Calculated properties

1. Zr2VSe6, Sb substituting for Se in a sheet, 1 in 24: DFT (PBEsol) substitution energy E$_{sub}$ 1.73 eV
2. SrScP (P4/nmm), (100) surface, 16.6 Å film: DFT (PBEsol) density of electronic states g(E) within roughly 0.2 eV on either side of the Fermi level 0.839 states/eV per atom
3. Pd2 Ti1, (001) surface slab, about 9 Å thick, with Au for the outermost Pd: optB88-vdW work function φ 5.41 eV
4. Pb7 S2 Se3 Te2 (P$\bar{1}$, #2), $\mathrm{Cl_{Se}}$ (site 1 of 2), 1 in 6: r2SCAN meta-GGA lattice parameter a 4.427 Å, lattice parameter b 7.703 Å, c 13.14 Å, average distance from the impurity site to the 6 nearest atoms 3.205 Å, atomic volume change ΔΩ/Ω$_0$ 0.812 %
5. Mg1 Pb1 Se2 (C2/m, #12): DFT (PBEsol) mean atomic volume 24.6 Å³ per atom
6. Sb2 Se5 Sn2 (P$\bar{3}$m1, #164), $\mathrm{Si_{Sb}}$, 1 in 8: r2SCAN meta-GGA calculated highest occupied to lowest unoccupied eigenvalue gap 0.000 eV
7. Mg6 S1 Se1 Te4 (Cm, #8): rMS-RPBEl m$_e$* 0.22 m0
8. MoP$_2$ (molybdenum diphosphide) (Cmc2$_1$, #36): WC density of electronic states g(E) within roughly 0.2 eV on either side of the Fermi level 0.171 states/eV per atom